HfZrO4 (space group Pc, monoclinic), W_Hf–F_O center, polar orthorhombic phase, Hf and Zr in alternate (001) planes, charge +1, spin 1, on the O site with 2 Hf and 1 Zr at a mean 2.11 Å, about C1 symmetry, nucleus: W with 6 O at 2.02 to 2.22 Å and 1 F at 2.14 Å, part of the defect and with the most spin by r2SCAN on HSE06 geometries (remark: transition-metal guests' couplings missed their lab check; the orbital term is left out, and may be large; the isotropic part lacks core polarization; in a test radical the isotropic part was over 25% off the all-electron value) -> anisotropic ¹⁸³W hyperfine coupling constant b (A∥ = a + 2b) 8.33 MHz
amorphous GeS2, reaction S-S + H2O → S-OH + H-S of one molecule with one S-S bond, at one 2.06 Å bond picked as typical, with the attacked S bonded to 1 S and 1 Ge, and the leaving S to 1 S and 1 Ge at an angle of 102° to the bond by PBE0-D3(BJ) on r2SCAN+rVV10 geometries (remark: a learned potential made the glass; the highest of 2 saddles) -> calculated band gap E_g at Γ for the transition structure 2.59 eV
OH-terminated amorphous InGaZnO4 (6.9 OH nm⁻²), reaction OH* + H2S → SH* + H2O (surface group's replacement), A_cell = 1.16 nm² by r2SCAN+rVV10 (remark: one patch of a glass that a learned potential made) -> ZPE(adsorbed pre-reaction complex) − ZPE(separated reactants) 0.08 eV
[RhCl(CO)2]2 + HCHO thermal ALD of Rh on an Rh(111) substrate, doses: 10 Pa for 2 s then 100 Pa for 10 s, with 5 s purges by a mean-field microkinetic model on RPBE//rev-vdW-DF2 (worse than guessing on published processes) (remark: this model missed its lab check; the model has no sink for the precursor's carbon, so any that stays limits growth; unlimited, CVD-like growth from an endless supply of gas) -> net Rh growth per cycle at 200 °C 11 atoms/nm², net Rh growth per cycle at 300 °C 540 atoms/nm²